DFT results

Compound & System & Functional & Remark & Reaction energy (each species adsorbed separately) [eV] \\
\hline
reaction Hhfac* → hfac* + H* on Ru(0001) & Hhfac: hexafluoroacetylacetone (enol), hfac: hexafluoroacetylacetonate & rev-vdW-DF2 & not checked against measurements & -0.47 \\